Computed values

Calculations on a surface Mo atom (bonded to H and 10 Mo, and to Si of the adsorbate; level with the adsorbate-free surface's top heavy atom; one of 2 alike) beside the adsorbed product of the step SiH2Cl2 → SiH2Cl* + Cl* on pristine molybdenum (110) substrate (coverage 0.89 × 10¹⁴ cm⁻²) with r2SCAN+rVV10 (remark: the product may have lower forms) yield a d(Mo–H) of 1.85 angstrom, a shortest Mo–Mo bond length of 2.70 angstrom, a longest Mo–Mo bond of 3.18 angstrom and a distance from surface Mo to the bonded Si atom of the adsorbate of 2.50 angstrom.
With r2SCAN+rVV10, we obtain for a Mo atom (in Cl3HMo; bonded to H and 3 Cl, and to O of the surface) of the adsorbed product of the step O-MoCl4* + AlHMe2 → O-MoHCl3* + AlMe2Cl (earlier: MoCl5 binds at O-H and loses Cl as HCl) on OH-terminated α-cristobalite SiO2(101) bearing 4.9 single Si–OH groups per square nanometer (coverage 0.61 × 10¹⁴ cm⁻²) (remark: the product may have lower forms) a d(Mo–H) of 1.67 angstrom, a Mo-Cl bond length (min) of 2.26 angstrom, a longest Mo–Cl bond length of 2.34 angstrom, an adsorbate–surface Mo–O bond length of 1.79 angstrom and a height h above the top non-H atom of the adsorbate-free slab of 1.4 angstrom.